Computed values

PBEsol at r2SCAN's lattice run on beta-Si3N4, carbon in an interstitial position (C_i), charge +1, C1 symmetry finished: length of the shortest C–N bond at the defect center = 1.366 Å